CoRh2Pd (I-4m2, tetragonal) / SCAN / magnetic moment per atom: 0.99 μB per atom
RuAu3 (Cmmm, orthorhombic) / HSE06 hybrid DFT / transverse sound velocity vt of the polycrystalline aggregate: 1.874 km s⁻¹ / ΘD (elastic): 246.8 K
Mg2PbS3 (P-3m1), +2% biaxial strain in the (0001) plane, other dimensions held / r2SCAN meta-GGA / calculated bandgap: 1.72 eV
Nb6NiPt (Pm-3) / DFT (PBEsol) (remark: without LO-TO splitting) / highest phonon wavenumber at q = 0 (without LO–TO splitting): 270 cm^-1
In4AlAs5 (R3m, rhombohedral) / PET-OMAD-S (machine-learned potential) / lowest zone-centre optic mode frequency (negative when imaginary): 31.18 cm^-1 / average κL at 300 K: 13.42 W/(m K) / 300 K lattice thermal conductivity (LTC) transverse to the c axis: 15.15 W/(m K) / lattice thermal conductivity (κxx + κyy + κzz)/3 at 300 K with one isotope per element: 13.44 W/(m K)
WSSe (R3m, rhombohedral), ε_biax = +1% in the (0001) plane / r2SCAN+D3(BJ) / strain energy: 3.106 meV per atom / mean in-plane stress σ∥ (positive = tensile): 2.642 GPa
InTiGa2 (P4/mmm, tetragonal) / DFT (PBEsol) / second-order elastic constant C44: 32.09 GPa
tin diselenide (I-42d, tetragonal) / r2SCAN meta-GGA / static dielectric constant ε0: 10.0; vs lab value: SnSe2 (P-3m1): static permittivity 23.2 (in the basal plane, infrared reflectivity)